## TlAlSi2Te6 in P1
HSEsol results
ΔHf: -0.27 eV/atom

## K6MgSi8 in R-3
r²SCAN results
ΔHf: -0.10 eV/atom

## PbHfF7 in P1
r²SCAN results
ΔHf: -3.24 eV/atom

## terbium niobate (TbNbO4) in C2/c
PBE results
ΔHf: -3.17 eV/atom